{"compound": "Ag6Ca3In2Sr", "space_group": "No. 6", "method": "r²SCAN", "average distance from Sr to its 16 nearest neighbors [Å]": 3.562, "average distance from Ca to its 16 nearest neighbors [Å]": 3.522}
{"compound": "Ag2BaCd4SrZn2", "space_group": "No. 38", "method": "PBEsol", "average distance from Sr to its 16 nearest neighbors [Å]": 3.568}
{"compound": "EuGe4Ir4Sr", "space_group": "No. 65", "method": "PBEsol", "average distance from Sr to its 16 nearest neighbors [Å]": 3.291}